Simulation summary

* CoYH$_{3}$ (Pm$\bar{3}$m): r²SCAN maximum on-site magnetic moment 0.84 μB, saturation magnetic polarisation J$_{s}$ 0.00 T, absolute spin polarisation at the Fermi level 0.0 %, energy by which FM order is favored over the best competing order -70 meV per magnetic atom
* Li3Cu2SbO6 (Fddd): r²SCAN maximum on-site magnetic moment 0.62 μB, saturation magnetic polarisation J$_{s}$ 0.00 T, energy by which FM order is favored over the best competing order -70 meV per magnetic atom
* Fe$_{2}$CaSi$_{2}$ (I4/mmm): GGA-PBEsol maximum on-site magnetic moment 0.75 μB, saturation magnetic polarisation J$_{s}$ 0.23 T, absolute spin polarisation at the Fermi level 41 %, energy by which FM order is favored over the best competing order 5 meV per magnetic atom
* A15 V3Pt (Pm-3n): r²SCAN maximum on-site magnetic moment 0.71 μB, saturation magnetic polarisation J$_{s}$ 0.00 T, absolute spin polarisation at the Fermi level 0.0 %, energy by which FM order is favored over the best competing order -19 meV per magnetic atom
* Co$_{2}$BaGe$_{2}$O$_{7}$ (C2/c): r²SCAN (remark: the magnetic order is undecided) maximum on-site magnetic moment 2.48 μB, saturation magnetic polarisation J$_{s}$ 0.00 T, energy by which FM order is favored over the best competing order -12 meV per magnetic atom
* SnTiHf (P6$_{3}$/mmc): r²SCAN maximum on-site magnetic moment 0.58 μB, saturation magnetic polarisation J$_{s}$ 0.00 T, absolute spin polarisation at the Fermi level 0.0 %, energy by which FM order is favored over the best competing order -30 meV per magnetic atom
* OsAgO$_{3}$ (Fd$\bar{3}$m): r²SCAN maximum on-site magnetic moment 1.08 μB, saturation magnetic polarisation J$_{s}$ 0.00 T, absolute spin polarisation at the Fermi level 0.0 %, energy by which FM order is favored over the best competing order -162 meV per magnetic atom
* YTc2Si2 (I4/mmm): r²SCAN (remark: the magnetic order is undecided) maximum on-site magnetic moment 0.21 μB, saturation magnetic polarisation J$_{s}$ 0.07 T, absolute spin polarisation at the Fermi level 23 %, energy by which FM order is favored over the best competing order 1.4 meV per magnetic atom
* CrS$_{2}$ (chromium disulfide) (C2/m): r²SCAN+rVV10 maximum on-site magnetic moment 2.76 μB, saturation magnetic polarisation J$_{s}$ 0.00 T, energy by which FM order is favored over the best competing order -10.1 meV per magnetic atom
* InY$_{2}$ (P6$_{3}$/mmc): r²SCAN maximum on-site magnetic moment 0.35 μB, absolute spin polarisation at the Fermi level 77 %
* LiLa2FeO6 (R-3): r²SCAN+U maximum on-site magnetic moment 2.65 μB, saturation magnetic polarisation J$_{s}$ 0.00 T, energy by which FM order is favored over the best competing order -9 meV per magnetic atom
* BeNiCoSi (F$\bar{4}$3m): r²SCAN maximum on-site magnetic moment 0.98 μB, saturation magnetic polarisation J$_{s}$ 0.37 T, absolute spin polarisation at the Fermi level 44 %, energy by which FM order is favored over the best competing order 68 meV per magnetic atom